Calculated properties

SOGGA gives monoclinic InGa₂BSb₃P (Cm) (remark: without LO-TO splitting) a highest-frequency Γ mode without LO–TO splitting of 598 cm^-1.
HSE12 predicts that tetragonal Pt₂AuAl (P4/mmm) (remark: without LO-TO splitting) has a highest-frequency Γ mode without LO–TO splitting of 199 cm^-1.
HSE gives orthorhombic NbRuPdCu (Pmmm) (remark: without LO-TO splitting) a highest-frequency Γ mode without LO–TO splitting of 239 cm^-1.
PET-OMAD-S (machine-learned potential) predicts that rhombohedral Ge₃SnS₃Se (R3m) (remark: without LO-TO splitting) has a highest-frequency Γ mode without LO–TO splitting of 259 cm^-1.